Computed values

formula & space group & system & theory & remark & result \\
\hline
Zn₆Se₃TeS₂ & #3 & - & PBE+rVV10L+U & - & hole mass (harmonic mean over directions) 0.372 m_e \\
cubic LaAlO3 & Pm-3m & - & TPSS & doubtful & hole mass (harmonic mean over directions) 0.878 m_e \\
ordered K₀.₇₅Na₀.₂₅Ta₀.₅Nb₀.₅O₃ & #115 & - & DFT (PBE) & doubtful & hole mass (harmonic mean over directions) 1.558 m_e \\
Cs₅AgS₃ & #189 & - & PBEsol+D3 & - & hole mass (harmonic mean over directions) 1.759 m_e \\
CsKAgGaF₆ & #216 & - & DFT (PBE) & doubtful & hole mass (harmonic mean over directions) 2.311 m_e \\
MoSeTe & P-3m1 & - & DFT (LDA) & - & hole mass (harmonic mean over directions) 1.181 m_e \\
LaYZr₂O₇ & #74 & - & LAK & doubtful & hole mass (harmonic mean over directions) 0.906 m_e \\
LaLuO3 & P21/m & - & DFT (PBEsol) & doubtful & hole mass (harmonic mean over directions) 4.866 m_e \\
Sr₂ZrSnO₆ & #127 & - & vdW-DF-cx & doubtful & hole mass (harmonic mean over directions) 2.391 m_e \\
Na₂Bi₂SO₃ & #44 & - & DFT (r2SCAN) & - & hole mass (harmonic mean over directions) 1.181 m_e \\
ordered In₀.₅Ga₀.₅Se₀.₅Te₀.₅ & #8 & - & optB88-vdW & doubtful: the gap is so narrow that the bands may be inverted & hole mass (harmonic mean over directions) 0.117 m_e \\
In₃Al₂GaN₆ & #8 & - & PBEsol+D3 & - & hole mass (harmonic mean over directions) 0.287 m_e; energy of mixing from InGaN2 and InAlN2 in the R3m structure -0.962 meV/atom \\
β-gallium selenide & #194 & ultrathin sheet, 1L & DFT (LDA) & - & hole mass (harmonic mean over directions) 2.844 m_e \\
W₂MoS₄Se₂ & #8 & - & r2SCAN+rVV10 & - & hole mass (harmonic mean over directions) 0.666 m_e \\
ordered Ga₀.₂Al₀.₂In₀.₆Sb & #8 & - & DFT (r2SCAN) & - & hole mass (harmonic mean over directions) 0.064 m_e; energy of mixing from GaAl4Sb5 and GaIn4Sb5 in the Imm2 structure 2.332 meV/atom \\
Cs2PbSnBr2Cl4 & I4/mmm & - & DFT (r2SCAN) & - & hole mass (harmonic mean over directions) 0.142 m_e \\
rubidium aluminate & #33 & - & DFT (PBEsol) & - & hole mass (harmonic mean over directions) 1.900 m_e \\
V4Fe4BiSb3 & P-43m & - & DFT (r2SCAN) & - & hole mass (harmonic mean over directions) 1.190 m_e; shear modulus (Hill average) 59.10 GPa; Young's modulus (Hill average) 158.8 GPa; energy of mixing from VFeSb and VFeBi in the F-43m structure 3.700 meV/atom; Poisson's ratio (Hill average) 0.344; longitudinal speed of sound in a polycrystal 5.377 km/s \\
PbBi₂Se₄ & #166 & - & r2SCAN+rVV10 & - & hole mass (harmonic mean over directions) 0.201 m_e \\
MgPbO₂ & #99 & - & rVV10 & - & hole mass (harmonic mean over directions) 1.193 m_e \\
ordered Sc₀.₅In₀.₅N & #123 & - & DFT (LDA) & - & hole mass (harmonic mean over directions) 0.507 m_e; shear modulus (Hill average) 127.6 GPa; Young's modulus (Hill average) 318.1 GPa; elastic constant C11 405.8 GPa; elastic constant C12 96.32 GPa \\
ordered Cd₀.₃₇₅Zn₀.₆₂₅S & #6 & - & PBE+D3(BJ) & - & hole mass (harmonic mean over directions) 0.458 m_e \\
ordered Sb₂S₁.₅Se₁.₅ & #11 & - & PBE+D3(BJ) & - & hole mass (harmonic mean over directions) 0.501 m_e \\
FeTeS & Pmn21 & - & PBEsol+U & - & hole mass (harmonic mean over directions) 0.409 m_e \\
YInO3 & Pm & - & DFT (r2SCAN) & doubtful & hole mass (harmonic mean over directions) 1.616 m_e \\
r-boron nitride & - & ultrathin sheet, 4L & non-SCC DFTB+LJ (tight binding) & - & hole mass (harmonic mean over directions) 0.657 m_e \\
ordered Hf₀.₅Zr₀.₅S₁.₅Se₀.₅ & #8 & - & optB88-vdW & - & hole mass (harmonic mean over directions) 0.552 m_e \\
V₂MoO₈ & - & ultrathin sheet & DFT (PBE) & - & hole mass (harmonic mean over directions) 6.018 m_e \\
Cd₉Zn₂HgS₁₂ & #8 & - & DFT (LDA) & - & hole mass (harmonic mean over directions) 0.283 m_e \\
ordered In₀.₅Ga₀.₅Se & #8 & ultrathin sheet, 3L & GLLB-SC & - & hole mass (harmonic mean over directions) 1.987 m_e \\
α-zirconium nitride bromide & - & ultrathin sheet, 3L & r2SCAN+D3(BJ) & - & hole mass (harmonic mean over directions) 0.527 m_e \\
W2Mo2Se3STe4 & - & sheet & DFT (PBEsol) & doubtful & hole mass (harmonic mean over directions) 5.478 m_e \\